Calculated properties

* reaction CoCl* → Co* + Cl* on Si-terminated CoSi2(111) precovered with 16.1 Si per nm², supercell area of 1.12 nm²: harmonic transition-state theory on rev-vdW-DF2 (remark: this method missed its lab check on clean surfaces' barriers) log10 of the forward rate constant in s⁻¹ (200 °C) 9.0, log10 of the forward rate constant in s⁻¹ (300 °C) 9.6, log10 of the forward rate constant in s⁻¹ (400 °C) 10.1, log10 of the backward rate constant in s⁻¹ (300 °C, per site at unit coverages) 9.7
* bare Ru(0001), reacted MeSO3H (split into CH3O2S (on Ru) and OH (on Ru)), coverage 0.99 per nm²: r2SCAN on r2SCAN+rVV10 geometries (remark: other products may be lower) work function with the adsorbate 4.13 eV
* low-density a-InGaZnO₄ (ρ = 5.24 g/cm³), In atom (neighbours O at 2.05, 2.07, 2.17, 2.19, 2.34 and 2.42 Å; nearest metal Zn at 3.02 Å), sample 5, generated by quenching, no defect introduced: DFT (r2SCAN) (remark: not checked against measurements; a learned potential made the glass) initial-state In 1s binding-energy shift (relative to its element's mean in the defect-free film) 0.17 eV
* cubic zinc(II) sulfide, hydrogen at an interstitial site (Hᵢ), most favourable atomic arrangement for each defect charge: hybrid DFT (HSE06) (remark: not checked against measurements) relaxation volume (charge +1, Fermi level at the valence band top) 14.3 Å³, relaxation volume (charge +1, Fermi level at the conduction band bottom) 24.4 Å³, slope of the formation energy with tensile biaxial strain in the (001) plane (charge +1, Fermi level at the valence band top) -55 meV/%, slope of the formation energy with tensile strain under uniaxial stress along [110] (charge +1, Fermi level at the valence band top, minimum over orientations) -38 meV/%, slope of the formation energy with tensile strain under uniaxial stress along [110] (charge +1, Fermi level at the valence band top, maximum over orientations) -18 meV/%
* [CrO₂(O₂)(H₂O)](aq), roughly trigonal bipyramidal, singlet, ligand bound by 2 O; ligand, in any protonation state: peroxide: ωB97M-V/SMD//B3LYP-D4 with no outer waters lowest Wiberg bond order from Cr to the ligand's O 0.65, highest Wiberg bond order from Cr to the ligand's O 0.74, lowest Wiberg bond order from Cr to oxo 1.78, highest Wiberg bond order from Cr to oxo 1.79, Wiberg bond order from Cr to water 0.34
* Pd on Pt's site beside a vacancy of Se in free-standing monolayer 1T-PtSe2: r2SCAN+rVV10 (remark: such values missed their lab check) transition level above valence band (-1/-2) 2.22 eV, transition level below conduction band (-1/-2) -0.65 eV, transition level relative to the vacuum level (-1/-2) -3.73 eV
* a-SiO₂ (4.1 OH/nm²), reaction O-H* + Si(NCO)4 → O-Si(NCO)3* + HNCO, surface cell area 1.45 nm²: optB88-vdW//r2SCAN+rVV10 (remark: r2SCAN+rVV10 missed its lab check on barriers; one patch of a glass that a learned potential made; the adsorbed and transition states count from slightly different forms of the surface; the slab has a lower form) activation barrier (from the adsorbed state) 1.50 eV
* reaction Mo((CH3)3CN)2(N(CH3)2)2* + H* → Mo((CH3)3CN)2(N(CH3)2)* + HN(CH3)2* on Mo(110): optB88-vdW//rev-vdW-DF2 (remark: the same calculation in rev-vdW-DF2 missed its lab check; only an estimate, as no saddle converged) activation barrier from the separately adsorbed reactants 1.62 eV
* monoclinic (P21/c) HfO₂ where Sc occupies 12.5% of the cation sites and F occupies 6.25% of the anion sites, no applied stress, one SQS realization with cell contents Hf₂₈Sc₄O₆₀F₄: r2SCAN+rVV10 monoclinic angle 99.4 degrees, volume per cation site 34.32 Å³
* O vacancy near the interface of SiO₂ on the polar faces of 4H-SiC, 0.7 Å into the amorphous SiO2 from interface 2, the C face, (000-1), of 4H-SiC against SiO2, at a site bonded to 1 C + 1 Si: TASK (remark: one site in one model; shallow levels aren't counted) stable charge across the gap of 4H-SiC 0.00 e
* β-trisilicon tetranitride, oxygen-vacancy pair (ON–VN), q = 0, point group C1, approximately Cs: DFT (r2SCAN) mean distance from O to 2 Si neighbours (for the defect's O) 1.655 Å, net spin moment 0 μB
* O vacancy with 2 La in place of Hf and Zr beside it near the interface of orthorhombic Hf0.5Zr0.5O2(100) on amorphous SiO2, 0.3 Å deep in the o-phase Hf₀.₅Zr₀.₅O₂, relative to interface 1: TASK (remark: one site in one model; shallow levels aren't counted) stable charge with the Fermi level at the VBM of orthorhombic Hf0.5Zr0.5O2 0.00 e, stable charge with the Fermi level at the CBM of orthorhombic Hf0.5Zr0.5O2 -2 e
* zb-AlN:In with In on 33.3% of cation sites, no applied stress, one SQS realization with cell contents Al₃₂In₁₆N₄₈: DFT (PBEsol) (remark: not checked against measurements) lattice constant a 4.572 Å
* antiparallel (AP) bilayer with SnS₂ above HfS₂ in the sliding transition from initial AbC AcB to final AbC BaC stacking, stacking notation starts at the bottom, capitals mark anions, common in-plane lattice imposed on the layers: optB86b-vdW (remark: not checked against measurements; sensitive to the choice of valence shells) interlayer binding energy (in AbC AcB stacking) 20.64 meV/Å², sliding barrier (out of AbC AcB stacking) 19.52 meV per unit cell, sliding barrier per area (out of AbC AcB stacking) 1.701 meV/Å², sliding barrier (out of AbC BaC stacking) 8.59 meV per unit cell, peak interlayer shear stress (out of AbC AcB stacking) 371 MPa
* monoclinic HfO2 (P21/c), N on O's site next to Sr on Hf's site, charge -1, at a 3-fold site of O, C1 symmetry, atom: the defect's N, with 1 O, 3 Hf and 1 Sr as neighbours: DFT (r2SCAN) single-atom (Einstein) wavenumber (stiffest axis, with all other atoms held) 789 cm-1, single-atom (Einstein) wavenumber (middle axis, with all other atoms held) 564 cm-1, single-atom (Einstein) wavenumber (softest axis, with all other atoms held) 322 cm-1
* Mg substituting for Ni at the Σ3 (112)[11̄0] symmetric tilt grain boundary in NiAl with the CsCl structure, solute concentration at the boundary of 1 atom/0.80 nm²: DFT (r2SCAN) (remark: not checked against measurements) segregation energy from a substitutional site in bulk NiAl (negative if bound) (most stable site) -0.47 eV
* the gas-phase reaction Mo(iBu)F5 → MoF5 + iBu: a collision-limit estimate on CCSD(T)//PBE0-D3(BJ) (remark: not checked against measurements) log10 of an upper bound on the high-pressure rate constant in s⁻¹ (200 °C) 7.7, log10 of an upper bound on the high-pressure rate constant in s⁻¹ (300 °C) 10.0, log10 of an upper bound on the high-pressure rate constant in s⁻¹ (400 °C) 11.6
* non-crystalline Al₂O₃, reaction Al-O + H2 → Al-H + H-O of one molecule with one Al-O bond, lowest value found among bonds of this type: r2SCAN on r2SCAN+rVV10 geometries (remark: the same calculation in r2SCAN+rVV10 missed its lab check on reaction energies; a learned potential made the glass; the search is unsure in glasses with a metal; includes a lasting rearrangement of the glass) reaction energy (from the free gas and the empty glass, negative if favourable) 0.54 eV
* gaseous YCl2(OH): PBE0-D3(BJ) Y-Cl distance (centre to ligand) 2.461 Å, Y-O distance (centre to ligand) 1.974 Å, intrinsic atomic orbital charge on the central Y 1.38 e, Bader charge on the central Y 2.21 e
* rutile SnO2 (P42/mnm), W on Sn's site, in its lowest form at each charge: DD-r2SCAN (remark: the supercell may bias an open shell's anisotropy; not checked against measurements) slope of the formation energy with tensile biaxial strain in the (001) plane (charge +1, Fermi level at the valence band top) 100 meV/%, slope of the formation energy with tensile strain under uniaxial stress along [100] (charge +1, Fermi level at the valence band top) 20 meV/%
* gaseous NbF5 in the saturated vapor over solid Nb4F20, C2/m molecular crystal with 1 formula unit in the primitive unit cell: r2SCAN+rVV10//rev-vdW-DF2 (remark: the same calculation in rev-vdW-DF2 missed its lab check on differences between like compounds; melting and decomposition are ignored) mole fraction (at the temperature where the vapor pressure is 1 Torr) 0.86
* Rh(111)/double-layer graphene coincidence interface containing C, solute coverage of one atom per 0.81 nm², surface unit cells matched 13:16, relative rotation 13.9°, -1.6% and -1.6% strain on graphene: r2SCAN+rVV10 (remark: the same calculation in r2SCAN missed its lab check; an idealized interface, with no sites tried inside the graphene; the host has moments that may be an artifact; may not be fully relaxed) Rice-Wang change in the work of separation per solute atom (negative if embrittling) (solute on the Rh fracture surface) -0.30 eV, change in the work of separation per area (solute on the Rh fracture surface) -0.06 J/m²
* gaseous Zr(SiH3)4⁻, doublet, anion of: tetrakis(silyl)zirconium: ωB97X-D3(BJ) Zr-Si distance (center to ligand) 2.744 Å, smallest Si-Zr-Si angle 108 degrees, largest Si-Zr-Si angle 112 degrees
* NiSi (nickel monosilicide) (No. 62), randomly located nitrogen interstitial defects (N_i), defect-to-lattice-site ratio 6.2:100: r2SCAN on PBEsol geometries (remark: a cell changed shape, which a film might not allow) rough share of the projected density of states at the Fermi level (on Ni) 81 %, rough share of the projected density of states at the Fermi level (on Si) 16 %, rough share of the projected density of states at the Fermi level (on N) 3 %
* hydrogen-terminated silicon (110) surface with one H atom on each topmost Si, reaction Si2H6 → SiH2(SiH3)* + H* (opening one of the surface's Si-Si bonds), at a gas pressure of 10 Pa, in a 1.25 nm² simulation cell: transition-state theory on optB88-vdW//r2SCAN+rVV10 (remark: r2SCAN+rVV10 missed its lab check on sticking probabilities; with estimated vibrations) log10 of the rate constant of the reaction from the adsorbed state in s⁻¹ (250 °C) -12.3
* Pca2_1 ZrO₂ (101) slab in vacuum (8 cation layers), c-axis polarization, 2 H₂O added to each side of the slab, in-plane cell area 37 Å²: r2SCAN+rVV10 (remark: not checked against measurements; it may have no barrier to the lower form; only metastable) mean bond length of OH bound to 2 cations (at the polarization's negative face) 2.23 Å, mean Bader charge of OH bound to 2 cations (at the polarization's negative face) -0.72 e, mean bond length of H2O bound to 1 cation (at the polarization's negative face) 2.27 Å, mean Bader charge of H2O bound to 1 cation (at the polarization's negative face) 0.03 e
* gas-phase reaction AlH(N(CH3)2)2 → AlH2(N(CH3)2) + CH3NCH2: PBE0-D3(BJ) (remark: the same calculation in ωB97M-V missed its lab check on main-group barriers; the saddle lies below the separated products) activation enthalpy at 298 K (one step) 171.6 kJ/mol, activation entropy at 298 K and 1 bar (one step) 4 J/(mol K)
* the reaction CNH* → NH* + C* on Al/Sc-terminated Al3Sc(111): harmonic transition-state theory on rev-vdW-DF2 (remark: this method missed its lab check on barriers; an adsorbed atom has sunk below the surface) log10 of the backward rate constant in s⁻¹ (300 °C, per site at unit coverages) -5.1
* zinc blende GaN with Y on 4.17% of the cation sites, stress-free, one quasi-random Ga46Y2N48 cell: r2SCAN+rVV10 (remark: not checked against measurements) energy relative to the wurtzite phase 20.3 meV per formula unit
* P–Sb pair (neutral atoms, isolated), zero of energy at infinitely separated atoms, lowest electronic state obtained: scalar-relativistic LDA (remark: not checked against measurements; the basis may hold a barely bound electron too tightly) interaction energy (0.4 Å apart) 2620.8 eV
* polar orthorhombic (Pca21) HfO₂ with Be on 6.25% of the cation sites and compensating vacancies on 3.12% of the O sites, no applied stress, one SQS realization with cell contents Hf₃₀Be₂O₆₂: HSE06 on r2SCAN+rVV10 geometries (remark: not checked against measurements) computed band gap (counting any defect levels) 5.76 eV
* hexagonal La2O3 (P-3m1), interstitial H next to interstitial H, charge -1, spin 1/2, about C2 symmetry, nucleus: La with 7 O at 2.35 to 2.74 Å, 4.8 Å from the atom with the most spin, mean of 2 alike: hybrid DFT (HSE06) (remark: this charge is never the stable one; the isotropic part lacks core polarization) principal ¹³⁹La hyperfine value (smallest in size) 18.2 MHz, principal ¹³⁹La hyperfine value (middle in size) 18.2 MHz, principal ¹³⁹La hyperfine value (largest in size) 28.6 MHz